Computed values

Within HISS, MgScZnNi in F-43m (remark: without LO-TO splitting) is found to have a highest phonon wavenumber at q = 0 (without LO–TO splitting) of 279 1/cm. Ni4Ti2ZrHfGe4 in #6 (+1.12% [010]/[001] shear strain) was studied in r2SCAN+rVV10, where its strain energy E_s equals 0.572 meV atom⁻¹ and its shear stress equals 1.051 GPa. Within r2SCAN, Mg2Ti in #191 is found to have a ρ of 2.656 g/cm3, an avg. NN distance r_NN of 2.853 angstrom, a unit-cell parameter a of 4.861 angstrom, a cell parameter along the c axis of 2.947 angstrom and a ⟨d⟩ from the Mg site to its 11 NNs of 3.030 angstrom. Within r2SCAN+rVV10, As4Se3 in #166 ([1-100] axis strained uniaxially by +1.5%) is found to have a computed energy gap of 0.00 eV. Within LDA, SnGe6Pb in #160 is found to have a formation energy of 0.14 eV per atom. Within HSE06, Zn3Hg4CdS8 in #160 is found to have a computed E_g (direct) of 1.166 eV and a m_h* (harmonic average over directions) of 0.336 m₀. Pb2TlKCl6 in #146 was studied in r2SCANh, where its computed E_g (direct) equals 4.097 eV. Cu5Ag in #123 was studied in r2SCAN, where its c-axis resistivity–mean free path product equals 7.839 10⁻¹⁶ Ω m². Within SCAN, MAX-phase V2CGa is found to have a density of states within about 0.2 eV of the Fermi energy of 0.555 states/eV per atom. Si3Se4 in #55 was studied in PBEsol (remark: doubtful: it relaxed to a cell whose proportions differ from the given one's by over 8%; without LO-TO splitting), where its highest phonon wavenumber at q = 0 (without LO–TO splitting) equals 382 1/cm. Cd2Pb4Se5S in #12 was studied in r2SCAN (remark: doubtful), where its relative permittivity ε_r (electronic contribution, averaged over directions) equals 13.83 and its polarization-averaged long-wavelength refractive index equals 3.719. Within PBEsol, AlCaBa2 in #123 (lattice fixed to that of Sr2CaAl) (remark: doubtful) is found to have an average band velocity magnitude at E_F of 2.920 10⁵ m/s.